Computed values

Calculations on the titanium tungsten phosphide TiW3P4 (Pm, No. 6) with r²SCAN yield an Im ε_inter at ħω = 3 eV of 13 and an Im ε_inter at ħω = 5 eV of 13. Calculations on the rubidium ytterbium hafnium fluoride RbYbHfF7 (Cmcm, No. 63) with r²SCAN yield a CIELAB lightness L* of 25, an a* value of -3, a b* coordinate in CIELAB colour space of 1 and a chroma C* of 3. Calculations on intermetallic Mg6RhAu3 (P2_1/m, No. 11) with r²SCAN yield a Rh 4d partial density of states at the Fermi level per eV per Rh atom of 0.38 and an Au 5d partial density of states at the Fermi level per eV per Au atom of 0.041. With r²SCAN with spin–orbit coupling, we obtain for the potassium silver magnesium chloride KAgMgCl6 (C2, No. 5) a hole-band spin splitting of 0.00 meV and a spin-splitting energy ΔE (CB) of 6 meV.